Simulation summary

DFT-PBEsol gives palmierite-type strontium orthovanadate (-1.2% (0001) biaxial strain) (remark: without LO-TO splitting) a highest optical phonon frequency at Γ of 886 cm-1. vdW-DF-cx predicts that Sc2CrMn2Fe (C2/m) (remark: doubtful) has a density of states within about 0.2 eV of the Fermi energy of 0.995 states/eV per atom, a spin polarization near EF of -38.59 % and a maximum atom-resolved spin moment of 2.401 Bohr magnetons. DFT-r2SCAN gives Zr2CN (P6_3/mmc) a calculated density of 6.700 g/cc, a mean distance to the closest neighbouring atom of 2.331 Å, a lattice parameter along the a axis of 3.280 Å, a unit-cell parameter c of 11.09 Å and a mean Zr-site bond distance (CN = 6) of 2.347 Å. r²SCAN+D3(BJ) predicts that Ge3P4 (P-43m) has a calculated minimum direct energy gap of 0.419 eV.